DFT-r2SCAN gives the (11-21) surface of Li3La3Ni2Ge (P-62m) (no spin) a surface energy of 0.88 J/m2.
DFT-r2SCAN gives CsKSn₂O₃(0001) (#166) (remark: may be polar) a surface energy of 0.39 J/m2.
r²SCAN+rVV10 predicts that Ba₃Th₂Ge₃(112̄0) (#193) has a surface energy of 0.69 J/m2.
r²SCAN+rVV10 predicts that K₃Pd₈Hg(112̄0) (#160) has a surface energy of 1.07 J/m2.
DFT-r2SCAN gives Pd₄Al₃Ge(101̄1) (#146) a surface energy of 1.29 J/m2.
DFT (LDA) gives V₃WRe₅Al(1 0 2) (#139) a surface energy of 3.74 J/m2.
r²SCAN+rVV10 predicts that the (131) surface of Na2SnS3 (C2/m) has a surface energy of 0.42 J/m2.
r²SCAN+D4 predicts that Bi₂₀Se₃(0001) (#164) has a surface energy of 0.22 J/m2.